Simulation summary

HSE06 run on Ir5Pt (space group Cmmm), (010) surface, 5.8 Å film finished: WF = 5.63 eV
PBEsol run on YSc4AlN6 (space group Cm), S substituting for N (next to 1 Al, 3 Sc and 2 Y), 1 in 12 finished: energy of substitution = 1.28 eV
TM run on YGaN2 (space group P3m1), (11-20) surface, 5.3 Å film (remark: doubtful: the cell isn't fully relaxed) finished: surface energy σ = 1.12 J m⁻²
r2SCAN run on monoclinic Co-Cu-Al compound CoCu2Al4 (space group #12) finished: N(E) within ~0.4 eV of EF = 0.496 states/eV per atom